Calculated properties

When S on C's site at the quadruple Shockley stacking fault (4,4) on (0001) in SiC [P63mc] (4H polytype, Zhdanov numbers counted towards the Si face, charge 0) is calculated with r²SCAN (VASP) (remark: the charge may not stay on the guest), the relaxation volume at a bulk-like site far from the fault plane is 11.2 Å^3. We ran HSE on $\mathrm{Y_{Hf}}$–$\mathrm{N_{O}}$ in orthorhombic hafnium dioxide [Pca2$_1$] (minimum-energy configuration at every charge state) (remark: not checked against measurements) and found that its relaxation volume in charge state +2 with the Fermi level at the valence band maximum is 12.0 Å^3, its Ω$_{rel}$ for q = +2 with E$_F$ at the conduction-band minimum is 14.8 Å^3, its slope of defect formation energy vs. (001) biaxial tensile strain, charge state +2, Fermi level at VBM is -261 meV/% and its linear coefficient of E$_f$(ε) for uniaxial stress in the [100] direction, ε > 0 in tension, charge state +2, ε$_F$ at the VBM is -55 meV/%. We ran DD-r²SCAN on $\mathrm{N_{O}}$–$\mathrm{Ag_{Zn}}$ in B4 zinc(II) oxide (minimum-energy configuration at every charge state) (remark: not checked against measurements) and found that its relaxation volume in charge state -1 with the Fermi level at the valence band maximum is 7.8 Å^3, its Ω$_{rel}$ for q = -1 with E$_F$ at the conduction-band minimum is 5.3 Å^3, its slope of defect formation energy vs. (001) biaxial tensile strain, charge state -1, Fermi level at VBM is -108 meV/% and its linear coefficient of E$_f$(ε) for uniaxial stress in the [100] direction, ε > 0 in tension, charge state -1, ε$_F$ at the VBM is -29 meV/%. We ran DD-r²SCAN on Pt on Al's site in α-Al2O3 [R-3c] (in its lowest form at each charge) (remark: not checked against measurements) and found that its relaxation volume in charge state +1 with the Fermi level at the valence band maximum is 6.4 Å^3, its Ω$_{rel}$ for q = +1 with E$_F$ at the conduction-band minimum is 14.4 Å^3, its slope of defect formation energy vs. (001) biaxial tensile strain, charge state +1, Fermi level at VBM is -94 meV/% and its linear coefficient of E$_f$(ε) for uniaxial stress in the [100] direction, ε > 0 in tension, charge state +1, ε$_F$ at the VBM is -33 meV/%. When As on Si's site next to Pt on Si's site in diamond cubic Si [Fd-3m] (in its lowest form at each charge) is calculated with r²SCAN (remark: the spin is unsure), the relaxation volume in charge state -1 with the Fermi level at the valence band maximum is 0.6 Å^3, the Ω$_{rel}$ for q = -1 with E$_F$ at the conduction-band minimum is 3.4 Å^3, the (dE_f/dε_∥)_min over orientations, (001) biaxial strain, tension positive, q = -1, E$_F$ = E$_{VBM}$ is -106 meV/%, the max. slope of formation energy vs. (001) biaxial tensile strain across orientational variants of the defect, q = -1, E$_F$ = VBM is 47 meV/%, the strain derivative of the defect formation energy for uniaxial stress along [110] (tensile strain positive), charge state -1, E$_F$ at the VBM, minimum over defect orientations is -63 meV/% and the max ∂E$_{form}$/∂ε for [110] uniaxial stress, tension positive, maximum taken over orientations, charge state q = -1, ε$_F$ = VBM is 74 meV/%.